Simulation summary

monoclinic hafnium dioxide (P2<sub>1</sub>/c), O vacancy defect next to Si at the Hf position (VO–SiHf), at the O site with 3 Hf neighbors (average distance 2.08 Å), spin moment 0 μB in the +2 charge state and 1 μB in the +1 charge state; DD-r2SCAN + one-dimensional multiphonon theory with HSE06 coupling (remark: one charge is never the lowest (negative U); from an extrapolated curve; other routes probably dominate; such values missed their lab check badly, and real capture can be far faster); direct multiphonon electron capture cross-section at room temperature, charge state +2: 6.1e-16 cm²
β-Si3N4 (P63/m), B on Si's site next to a vacancy of N, on the N site with 3 Si neighbours at a mean 1.73 Å, net spin 0 μB at charge 0 and 1 μB at charge -1; HSE06 + one-dimensional multiphonon theory (remark: one charge is never the lowest (negative U); from an extrapolated curve; such values missed their lab check badly, and real capture can be far faster); direct multiphonon electron capture cross-section at room temperature, charge state 0: 8.6e-16 cm²; direct multiphonon electron capture cross-section at 150 K, charge state 0: 1.2e-15 cm²; direct multiphonon electron capture cross-section at 450 K, charge state 0: 7e-16 cm²; direct multiphonon electron capture coefficient at room temperature for the defect in charge state 0: 1.2e-08 cm³/s; E<sub>σ</sub> for electron capture near 300 K, initial charge state q = 0: -0.01 eV
hafnium zirconate (HfZrO<sub>4</sub>) (Pc), H in an interstitial position next to Al at the Zr position (H<sub>i</sub>–Al<sub>Zr</sub>), spin state with total moment 1 μB for defect charge -1 and 0 μB for defect charge -2, metastable form of the defect at charge -1; DD-r2SCAN + one-dimensional multiphonon theory with HSE06 coupling (remark: one charge is never the lowest (negative U); the host also self-traps holes; depends on where the coupling is taken; such values missed their lab check badly, and real capture can be far faster); direct NMP hole capture cross section, 300 K, charge state -2: 4.6e-15 cm²
elemental silicon (Si), substitutional Ga impurity next to a substitutional Au impurity (GaSi–AuSi), net spin moment: 1 μB for charge -1, 0 μB for charge -2; HISS + one-dimensional multiphonon theory with HSE06 coupling (remark: such values missed their lab check badly, and real capture can be far faster); direct multiphonon electron capture cross-section at room temperature, charge state -1: 3e-17 cm²
4H-carborundum (P6<sub>3</sub>mc), Cl at the C position next to As at the Si position (ClC–AsSi), at h-C and h-Si lattice sites, total magnetization 0 μB for q = 0 and 1 μB for q = -1; DD-r2SCAN + one-dimensional multiphonon theory with HSE06 coupling (remark: a lower electronic state was found; depends on the cell's size; the carrier changes its orbital on the way; from an extrapolated curve; such values missed their lab check badly, and real capture can be far faster); direct multiphonon electron capture cross-section at room temperature, charge state 0: 1.4e-15 cm²
bixbyite indium sesquioxide, Ru at the In position (RuIn), at the In site with 6 O neighbors (average distance 2.18 Å), spin moment 2 μB in the +1 charge state and 1 μB in the 0 charge state; HSE06 + one-dimensional multiphonon theory (remark: the carrier changes its orbital on the way; a real capture probably passes through an excited state; the host also self-traps holes; from an extrapolated curve; other routes probably dominate; such values missed their lab check badly, and real capture can be far faster); direct NMP hole capture cross section, 300 K, charge state 0: 8.9e-24 cm²; direct NMP hole capture cross section, 450 K, charge state 0: 1.4e-22 cm²; direct multiphonon rate coefficient for hole capture at room temperature into the defect with initial charge q = 0: 4.7e-17 cm³/s; activation energy of the hole capture cross section near 300 K for charge state 0: 0.15 eV
MgO (Fm-3m), Hg on Mg's site, net spin 0 μB at charge 0 and 1 μB at charge -1; DD-r2SCAN + one-dimensional multiphonon theory with HSE06 coupling (remark: from an extrapolated curve; near or past the s-wave limit, so it only shows fast capture; such values missed their lab check badly, and real capture can be far faster); direct multiphonon electron capture cross-section at room temperature, charge state 0: 1.3e-13 cm²
β-gallia (C2/m), Co at the Ga position (CoGa), Ga sublattice position coordinated by 6 O atoms, mean separation 2.00 Å, total spin magnetization 2 μB (charge state 0), 3 μB (charge state -1), metastable state of the 0 defect; HISS + one-dimensional multiphonon theory with HSE06 coupling (remark: a lower electronic state was found; the host also self-traps holes; from an extrapolated curve; other routes probably dominate; such values missed their lab check badly, and real capture can be far faster); direct NMP hole capture cross section, 300 K, charge state -1: 2.6e-17 cm²